InGaZnO4 (P2/m), Sn on In's site next to a vacancy of Ga, with its cations ordered, in its lowest form at each charge / HSEsol (remark: the supercell may bias an open shell's anisotropy; not checked against measurements) / lowest principal elastic dipole moment at charge -1 and E_F = E_v (positive sign: defect expands the lattice): -0.1 eV / P_2 (principal elastic dipole components ordered P_1 ≤ P_2 ≤ P_3, positive = expansive), q = -1, E_F = E_VBM: 3.8 eV / maximum principal elastic dipole, charge -1, E_F − E_VBM = 0 (positive for expansion): 6.0 eV
hexagonal lanthanum oxide, substitutional vanadium on the lanthanum site, charge-state-specific ground-state geometry / r2SCAN (remark: the supercell may bias an open shell's anisotropy; not checked against measurements) / lowest principal value of the force dipole tensor at defect charge q = 0 (positive when it dilates the crystal): -8.3 eV / second-largest principal component of the elastic dipole tensor for charge state 0 (positive if the defect expands the lattice): -8.3 eV / maximum eigenvalue of the elastic dipole tensor P_ij for q = 0 (positive = expansive): -0.1 eV
diamond cubic silicon, oxygen interstitial (O_i), at the energy minimum of the migration path / DD-r2SCAN (remark: the same calculation in r2SCAN missed its lab check) / lowest principal value of the force dipole tensor at defect charge q = 0 (positive when it dilates the crystal): 2.4 eV / second-largest principal component of the elastic dipole tensor for charge state 0 (positive if the defect expands the lattice): 2.4 eV / maximum eigenvalue of the elastic dipole tensor P_ij for q = 0 (positive = expansive): 18.0 eV
quartz-type germanium dioxide, carbon interstitial (C_i), at the energy minimum of the migration path / r2SCAN (remark: a rival form or path lies close; not checked against measurements) / lowest principal value of the force dipole tensor at defect charge q = 0 (positive when it dilates the crystal): 0.7 eV / second-largest principal component of the elastic dipole tensor for charge state 0 (positive if the defect expands the lattice): 5.4 eV / maximum eigenvalue of the elastic dipole tensor P_ij for q = 0 (positive = expansive): 7.6 eV
wurtzite aluminum nitride, complex of substitutional oxygen on the nitrogen site and substitutional hafnium on the aluminum site (O_N–Hf_Al), charge-state-specific ground-state geometry / HSE06 (remark: not checked against measurements) / lowest principal elastic dipole moment at charge -1 and E_F = E_v (positive sign: defect expands the lattice): 9.5 eV / P_2 (principal elastic dipole components ordered P_1 ≤ P_2 ≤ P_3, positive = expansive), q = -1, E_F = E_VBM: 21.7 eV / maximum principal elastic dipole, charge -1, E_F − E_VBM = 0 (positive for expansion): 21.7 eV
CuAu-I ordered InGaAs2 (P-4m2), vacancy of Ga next to interstitial H, an ordered alloy, in its lowest form at each charge / r2SCAN (remark: not checked against measurements) / lowest principal value of the force dipole tensor at defect charge q = 0 (positive when it dilates the crystal): -4.2 eV / second-largest principal component of the elastic dipole tensor for charge state 0 (positive if the defect expands the lattice): -3.8 eV / maximum eigenvalue of the elastic dipole tensor P_ij for q = 0 (positive = expansive): 0.9 eV
monoclinic HfO2 (P21/c), interstitial Co, in its lowest form at each charge / HSE06 (remark: the supercell may bias an open shell's anisotropy; not checked against measurements) / lowest principal elastic dipole moment at charge +1 and E_F = E_v (positive sign: defect expands the lattice): 1.8 eV / P_2 (principal elastic dipole components ordered P_1 ≤ P_2 ≤ P_3, positive = expansive), q = +1, E_F = E_VBM: 8.2 eV / maximum principal elastic dipole, charge +1, E_F − E_VBM = 0 (positive for expansion): 12.7 eV
zincblende gallium arsenide, complex of the hydrogen interstitial and an arsenic-on-gallium antisite defect (H_i–As_Ga), charge-state-specific ground-state geometry / DD-r2SCAN / lowest principal elastic dipole moment at charge -1 and E_F = E_v (positive sign: defect expands the lattice): 6.3 eV / P_2 (principal elastic dipole components ordered P_1 ≤ P_2 ≤ P_3, positive = expansive), q = -1, E_F = E_VBM: 6.3 eV / maximum principal elastic dipole, charge -1, E_F − E_VBM = 0 (positive for expansion): 7.5 eV
4H-silicon carbide, complex of the oxygen interstitial and substitutional fluorine on the carbon site (O_i–F_C), charge-state-specific ground-state geometry / HSE06 (remark: not checked against measurements) / lowest principal value of the force dipole tensor at defect charge q = 0 (positive when it dilates the crystal): 8.6 eV / second-largest principal component of the elastic dipole tensor for charge state 0 (positive if the defect expands the lattice): 14.2 eV / maximum eigenvalue of the elastic dipole tensor P_ij for q = 0 (positive = expansive): 21.8 eV
HZO (Pc), platinum interstitial (Pt_i), alloy with ordered site occupancies, in the most stable geometry found along its diffusion pathway / r2SCAN (remark: a rival form or path lies close; not checked against measurements) / lowest principal value of the force dipole tensor at defect charge q = 0 (positive when it dilates the crystal): 23.2 eV / second-largest principal component of the elastic dipole tensor for charge state 0 (positive if the defect expands the lattice): 30.2 eV / maximum eigenvalue of the elastic dipole tensor P_ij for q = 0 (positive = expansive): 35.7 eV
monoclinic ZrO2 (P21/c), interstitial Mn, in the lowest form on its migration path / HSE06 (remark: a rival form or path lies close; the supercell may bias an open shell's anisotropy; not checked against measurements) / lowest principal elastic dipole moment at charge +3 and E_F = E_v (positive sign: defect expands the lattice): 1.3 eV / P_2 (principal elastic dipole components ordered P_1 ≤ P_2 ≤ P_3, positive = expansive), q = +3, E_F = E_VBM: 14.8 eV / maximum principal elastic dipole, charge +3, E_F − E_VBM = 0 (positive for expansion): 19.7 eV
beta-silicon nitride, complex of substitutional phosphorus on the silicon site and substitutional carbon on the nitrogen site (P_Si–C_N), charge-state-specific ground-state geometry / r2SCAN (remark: not checked against measurements) / lowest principal value of the force dipole tensor at defect charge q = 0 (positive when it dilates the crystal): -3.3 eV / second-largest principal component of the elastic dipole tensor for charge state 0 (positive if the defect expands the lattice): 1.1 eV / maximum eigenvalue of the elastic dipole tensor P_ij for q = 0 (positive = expansive): 3.0 eV